DFT results

Ce-substituted Pbca ZrO₂ (antipolar orthorhombic), Ce/(all cations) = 6.25%, on a (001) polar-phase template at +3% epitaxial strain, in its own energetically favored orientation, one Zr₃₀Ce₂O₆₄ quasirandom configuration by r2SCAN+rVV10 => mean Bader charge of Ce 2.41 e, mean Bader charge of Zr 2.69 e, mean Bader charge of O -1.33 e